Computed values

Within PET-OMAD-S (machine-learned potential), rhombohedral Al$_{4}$P$_{2}$AsSb (R3m) is found to have a formation energy of -0.37 eV per atom. Within DFT (LDA), rhombohedral Cd$_{2}$SeTe(11$\bar{2}$0) surface (R3m) (4.5 Å film) is found to have an ionization potential of 5.66 eV. Within LDA (VWN), 3R-molybdenum(IV) selenide (R3m) is found to have a calculated smallest direct gap of 1.538 eV. In the lab, MoSe2 (2H, P63/mmc) shows a smallest direct gap of 1.69 eV (single crystal, 77 K, A exciton series limit, E perpendicular to c, exciton absorption series). Niobium substituting for titanium in tetragonal TiAl$_{2}$ intermetallic (I4$_{1}$/amd) (1 in 8) was studied in TPSS (remark: doubtful: it includes the strain energy of another functional's geometry), where its substitution energy equals 0.26 eV.